First-principles data

Calculations on Rb2VBr5 (space group I4mm) (-0.8% uniaxial strain along [001]) with DFT (r2SCAN) yield a ⟨ε⊥⟩ of 0.320 %.

With DFT (r2SCAN), we obtain for Ag12NiIn3 (space group P4/mmm) (-2.4% uniaxial strain along [001]) a ⟨ε⊥⟩ of 1.162 %.

With DFT (r2SCAN), we obtain for Hg3SSe2 (space group P3m1) (-1% uniaxial strain along [0001]) a ⟨ε⊥⟩ of 0.320 %.

Calculations on corundum-type In2S3 (+1.5% uniaxial strain along [0001]) with hybrid DFT (HSE06) yield a ⟨ε⊥⟩ of -0.386 %.

With r²SCAN+D3(BJ), we obtain for CdI2-type ZrTe2 (+0.8% uniaxial strain along [1-100]) a ⟨ε⊥⟩ of -0.183 %.

With DFT (PBEsol), we obtain for La2Ni3ZnSb4 (space group P-4m2) (+1% uniaxial strain along [110]) a ⟨ε⊥⟩ of -0.361 %.

Calculations on ScInAl2N4 (space group P3m1) (-1% uniaxial strain along [0001]) with DFT (PBEsol) yield a ⟨ε⊥⟩ of 0.297 %.

Calculations on Mo4GaGeC2 (space group P-6m2) (-1.5% uniaxial strain along [0001]) with DFT (r2SCAN) yield a ⟨ε⊥⟩ of 0.618 %.

Calculations on epsilon-Ni3N (+0.5% uniaxial strain along [1-100]) with DFT (r2SCAN) yield a ⟨ε⊥⟩ of -0.173 %.

With hybrid DFT (HSE06), we obtain for MgZn4STe4 (space group I-4m2) (+1.5% uniaxial strain along [110]) a ⟨ε⊥⟩ of -0.539 %.

Calculations on Ba6SiGeO2 (space group I-42m) (-3% uniaxial strain along [110]) with DFT (r2SCAN) yield a ⟨ε⊥⟩ of 0.725 %.

Calculations on ordered Cd0.4Hg0.6S (space group R3m) (-2.4% uniaxial strain along [1-100]) with hybrid DFT (HSE06) yield a ⟨ε⊥⟩ of 0.863 %.

With DFT (PBEsol), we obtain for Co2B (space group I4/mcm) (+1% uniaxial strain along [110]) a ⟨ε⊥⟩ of -0.357 %.

With DFT (PBEsol), we obtain for ThBi (space group R-3m) (-1% uniaxial strain along [0001]) a ⟨ε⊥⟩ of 0.498 %.

With r²SCAN+D3(BJ), we obtain for Bi3Se4 (space group R-3m) (+2% uniaxial strain along [0001]) a ⟨ε⊥⟩ of -0.404 %.

With DFT (r2SCAN), we obtain for Ru4Pd4Ni (space group I4/mmm) (+3% uniaxial strain along [001]) a ⟨ε⊥⟩ of -1.003 %.

Calculations on Ti4SnSiC2 (space group P-6m2) (-0.5% uniaxial strain along [11-20]) with DFT (r2SCAN) yield a ⟨ε⊥⟩ of 0.111 %.

With DFT (r2SCAN), we obtain for 51R-SiC (+3.6% uniaxial strain along [0001]) a ⟨ε⊥⟩ of -0.229 %.

With DFT (r2SCAN), we obtain for V3Zn2 (space group I4/mmm) (+0.5% uniaxial strain along [110]) a ⟨ε⊥⟩ of -0.264 %.

With DFT (r2SCAN), we obtain for Ba4Mg4AlGa3 (space group I4mm) (+0.75% uniaxial strain along [110]) a ⟨ε⊥⟩ of -0.186 %.

With DFT (PBEsol), we obtain for LuNi5 (space group P6/mmm) (+2% uniaxial strain along [0001]) a ⟨ε⊥⟩ of -0.490 %.

Calculations on TiTa7 (space group P4/mmm) (+2% uniaxial strain along [001]) with DFT (r2SCAN) yield a ⟨ε⊥⟩ of -0.779 %.

With DFT (r2SCAN), we obtain for Ba2IrNiZn6 (space group R-3m) (+1% uniaxial strain along [1-100]) a ⟨ε⊥⟩ of -0.324 %.

With DFT (r2SCAN), we obtain for YPt2B2C (space group I4/mmm) (-1% uniaxial strain along [001]) a ⟨ε⊥⟩ of 0.273 %.

With DFT (r2SCAN), we obtain for Sc9Al3O2 (space group P-3m1) (-3.6% uniaxial strain along [11-20]) a ⟨ε⊥⟩ of 0.862 %.

Calculations on LiSmPd2P2 (space group P-3m1) (+2.4% uniaxial strain along [1-100]) with DFT (PBEsol) yield a ⟨ε⊥⟩ of -0.851 %.

Calculations on γ-GaSe (+1.6% uniaxial strain along [1-100]) with HSE06+D3 yield a ⟨ε⊥⟩ of -0.375 %.

Calculations on HgCdSeTe (space group P3m1) (+1.2% uniaxial strain along [1-100]) with DFT (r2SCAN) yield a ⟨ε⊥⟩ of -0.442 %.

Calculations on Pd2AuMg (space group P42/mmc) (+0.5% uniaxial strain along [110]) with DFT (r2SCAN) yield a ⟨ε⊥⟩ of -0.168 %.

With hybrid DFT (HSE06), we obtain for scheelite-type BaWO4 (space group I41/a) (-2.4% uniaxial strain along [001]) a ⟨ε⊥⟩ of 0.700 %.

Calculations on InGa5B2P8 (space group R3m) (-1.6% uniaxial strain along [0001]) with DFT (r2SCAN) yield a ⟨ε⊥⟩ of 0.346 %.

With DFT (r2SCAN), we obtain for RuAl2 (space group I4/mmm) (-2% uniaxial strain along [110]) a ⟨ε⊥⟩ of 0.478 %.